DFT results

Cs₄BaCa₃F₁₂ (space group Im-3m) was studied in hybrid DFT (HSE06), where its calculated band gap equals 8.59 eV.
Within r2SCAN+rVV10, CsIClF (space group R3m) is found to have a calculated band gap of 2.83 eV.
Within hybrid DFT (HSE06), Ba₂PbNpO₆ (space group C2/m) is found to have a calculated band gap of 2.98 eV.
Within hybrid DFT (HSE06), Cs₄La₃BiS₈ (space group R-3m) is found to have a calculated band gap of 3.10 eV.
Within DFT (r2SCAN), Sc₆MnCo₅ (space group Immm) is found to have a calculated band gap of 0.00 eV.
Within hybrid DFT (HSE06), C19H11NO2RuS (space group P-1) is found to have a calculated band gap of 3.22 eV.
RbVBr₃ (space group P6₃cm) was studied in hybrid DFT (HSE06), where its calculated band gap equals 4.10 eV.
Within r2SCAN+rVV10, PuBr₃F (space group P1) is found to have a calculated band gap of 0.69 eV.
AcSCl (space group P21/c) was studied in hybrid DFT (HSE06), where its calculated band gap equals 4.39 eV.
Within hybrid DFT (HSE06), Cu₂NiAsS₄ (space group I-42m) is found to have a calculated band gap of 0.00 eV.
Within hybrid DFT (HSE06), MgV₂O₄ (space group Pbcm) is found to have a calculated band gap of 2.69 eV.
Within GW (G0W0 from r2SCAN), ScNbIr2Sb2 (space group Pmn21) is found to have a calculated band gap of 0.72 eV.
C₁₉H₂₄N₄O₂ (space group P1) was studied in hybrid DFT (HSE06), where its calculated band gap equals 4.86 eV.
Within hybrid DFT (HSE06), CH₈N₄O₄S (space group P-1) is found to have a calculated band gap of 7.01 eV.
Within hybrid DFT (HSE06), Ra₂HgSn (space group Fm-3m) is found to have a calculated band gap of 0.33 eV.
Within hybrid DFT (HSE06), Ba₂CeNiO₅ (space group Cmc2₁) is found to have a calculated band gap of 3.03 eV.
Within hybrid DFT (HSE06), AgCuPu₂O₈ (space group P-1) is found to have a calculated band gap of 1.83 eV.
Within r2SCAN+rVV10, CaLa₂GaN (space group P4/mmm) is found to have a calculated band gap of 0.00 eV.
KNaRhCl₆ (space group P312) was studied in hybrid DFT (HSE06), where its calculated band gap equals 1.29 eV.
C₁₂H₁₅Cl₂CoN₄O (space group P-1) was studied in r2SCAN+rVV10, where its calculated band gap equals 2.76 eV.
Within hybrid DFT (HSE06), SeO2 (space group Cc) is found to have a calculated band gap of 4.40 eV.
Within DFT (r2SCAN), Hf₂WGa₂ (space group P4/mbm) is found to have a calculated band gap of 0.00 eV.
Within hybrid DFT (HSE06), Rb₂CuHgF₆ (space group I4/mmm) is found to have a calculated band gap of 3.61 eV.
Within hybrid DFT (HSE06), Li2AuVO2 (space group P-3m1) is found to have a calculated band gap of 0.00 eV.